Calculated properties

When silver metaborate [I-42d] is calculated with PBEsol (remark: doubtful), the mh* (harmonic average over directions) is 2.343 m_e. We ran r2SCAN on AlGa3BP5 [Imm2] and found that its mh* (harmonic average over directions) is 0.270 m_e, its GH is 63.26 GPa, its Young's modulus (Voigt–Reuss–Hill average) is 156.3 GPa, its VRH Poisson's ratio is 0.236 and its Vickers hardness (empirical model) is 9.552 GPa.